[r²SCAN+rVV10] ZrI₄ on the bare copper (111) surface, coverage 1.14 × 10¹⁴ cm⁻², molecular state: d_min(Zr_ads-Cu_surf) = 2.40 Å, d_min(I_ads-Cu_surf) = 2.70 Å, largest Δd(I-Zr) on adsorption = 0.251 Å